DFT results

Task: estimate the r2SCAN result for CaCu₂F₉ in P321, trigonal.
Answer: ⟨q_Bader⟩(Ca) 1.72 e, ⟨q_Bader⟩(Cu) 1.81 e and ⟨q_Bader⟩(F) -0.59 e

Q: What does r²SCAN+U give for K₂Mn₃F₈ in C2/m, monoclinic?
A: The ⟨q_Bader⟩(K) is 0.91 e, the ⟨q_Bader⟩(Mn) is 1.63 e and the ⟨q_Bader⟩(F) is -0.84 e.